When the (010) surface plane of NaKC₂ (Pnma, no. 62) (5.4 Å thick) is calculated with LDA, the EA is 1.2 eV.
We ran r2SCAN on the (112̄0) surface plane of TiCsO₆I (P312, no. 149) (5.2 Å thick) and found that its γ_surf is 0.5 J/m2.